When orthorhombic Au2Pd3V in Cmmm (at the lattice parameters of TiPd3Au2) is calculated with r²SCAN, the DOS near E_F (about ±0.2 eV) is 0.585 states/eV per atom, the spin polarization ratio near the Fermi energy is 38.25 % and the maximum local spin moment is 1.984 Bohr magnetons.